Computed values

r²SCAN gives H$_{\mathrm{i}}$ in monoclinic hafnium(IV) oxide (P2$_{1}$/c) (charge -1, C1 symmetry, atom: the defect's H, with 3 Hf and 4 O as neighbours) a highest single-atom vibrational wavenumber with all other atoms frozen of 1523 1/cm, a ν̃_E (intermediate-stiffness axis, all other atoms fixed) of 1385 1/cm and a ν̃_E (softest axis, all other atoms fixed) of 928 1/cm.

r²SCAN predicts that the F$_{\mathrm{i}}$–O$_{\mathrm{i}}$ center in 4H-carborundum (4H polytype, charge -1, Cs symmetry, atom: the defect's F, with 3 Si, 1 O and 3 C as neighbours) has a highest single-atom vibrational wavenumber with all other atoms frozen of 502 1/cm, a ν̃_E (intermediate-stiffness axis, all other atoms fixed) of 449 1/cm and a ν̃_E (softest axis, all other atoms fixed) of 405 1/cm.

HSE06 at r2SCAN's lattice predicts that Be$_{\mathrm{i}}$ in elemental silicon-I (charge +2, Td symmetry, atom: the defect's Be, with 10 Si as neighbours) has a largest wavenumber from the one-atom partial Hessian (rest of the 64-site supercell frozen, one k-point) of 228 1/cm.

PBEsol at r2SCAN's lattice predicts that Al on Si's site next to a vacancy of O in α-quartz SiO2 (P3221) (charge +1, C1 symmetry, atom: the defect's Al, with 3 O as neighbours) has a highest single-atom vibrational wavenumber with all other atoms frozen of 667 1/cm.

r²SCAN predicts that the F$_{\mathrm{O}}$–N$_{\mathrm{O}}$ center in alpha-aluminum(III) oxide (charge 0, C1 symmetry, atom: the defect's N, with 4 Al as neighbours) has a highest single-atom vibrational wavenumber with all other atoms frozen of 851 1/cm, a ν̃_E (intermediate-stiffness axis, all other atoms fixed) of 740 1/cm and a ν̃_E (softest axis, all other atoms fixed) of 585 1/cm.

r²SCAN predicts that the C$_{\mathrm{N}}$–O$_{\mathrm{i}}$ center in β-trisilicon tetranitride (charge 0, Cs symmetry, atom: the defect's C, with 1 O and 3 Si as neighbours) has a highest single-atom vibrational wavenumber with all other atoms frozen of 880 1/cm, a ν̃_E (intermediate-stiffness axis, all other atoms fixed) of 788 1/cm and a ν̃_E (softest axis, all other atoms fixed) of 692 1/cm.